Simulation summary

Formula & Symmetry & System & Functional & Cell volume per atom [Å³/atom] \\
\hline
rhombohedral SnLa2MgO6 & R-3, no. 148 & ε_[0001] = +2.4%, uniaxial & HISS & 12.9 \\